Calculated properties

[HSE06 hybrid DFT] TaTiW3 (space group I4mm): density of electronic states g(E) within roughly 0.2 eV on either side of the Fermi level = 0.758 states/eV per atom
[DFT (PBEsol)] Co2Ge2Lu (space group I4/mmm), +3% uniaxial strain along [001], other dimensions held: density of electronic states g(E) within roughly 0.2 eV on either side of the Fermi level = 0.538 states/eV per atom, energy difference ΔE with respect to the unstrained lattice = 8.963 meV atom⁻¹, uniaxial tensile stress (negative in compression) = 6.466 GPa
[WC] Cu2V (space group P6/mmm): density of electronic states g(E) within roughly 0.2 eV on either side of the Fermi level = 0.401 states/eV per atom, ⟨v_F⟩ = 3.677 10⁵ m/s
[HSE06 hybrid DFT] AuMoZr2 (space group P4/mmm), +1.5% shear strain between [100] and [001]: density of electronic states g(E) within roughly 0.2 eV on either side of the Fermi level = 0.607 states/eV per atom, ⟨v_F⟩ = 4.689 10⁵ m/s, energy difference ΔE with respect to the unstrained lattice = 0.073 meV atom⁻¹, shear stress σ_s = 0.298 GPa
[DFT-LDA] Co2CuNb3 (space group P-3m1): density of electronic states g(E) within roughly 0.2 eV on either side of the Fermi level = 0.863 states/eV per atom
[HSE06 hybrid DFT] Ag2TeY2 (space group P-6m2): density of electronic states g(E) within roughly 0.2 eV on either side of the Fermi level = 0.813 states/eV per atom, elastic stiffness coefficient c11 = 82.40 GPa, elastic stiffness coefficient c12 = 64.53 GPa, elastic stiffness coefficient c13 = 54.74 GPa, elastic stiffness coefficient c33 = 60.90 GPa, elastic stiffness coefficient c44 = -11.97 GPa
[SCAN] Mn2PtSn (space group F-43m) (remark: not the ground state): density of electronic states g(E) within roughly 0.2 eV on either side of the Fermi level = 1.119 states/eV per atom, ⟨v_F⟩ = 2.254 10⁵ m/s, spin polarization near the Fermi level = -73.77 %, largest atomic spin magnetic moment = 3.995 Bohr magnetons
[r2SCAN meta-GGA] Ge3Si2C (space group I-4m2), -0.5% biaxial strain in the (001) plane: density of electronic states g(E) within roughly 0.2 eV on either side of the Fermi level = 0.025 states/eV per atom, energy difference ΔE with respect to the unstrained lattice = 0.591 meV atom⁻¹, mean biaxial stress (tension positive) = -0.996 GPa